one H₂ molecule on free-standing monolayer 1H-MoTe₂ with a single Te vacancy in the top face, physisorbed on the top face, at its minimum by r²SCAN+rVV10 (remark: the molecule can also react with the sheet) → largest atomic shift in the 2D host lattice 0.00 Å, net spin magnetic moment μ_s 0.00 Bohr magnetons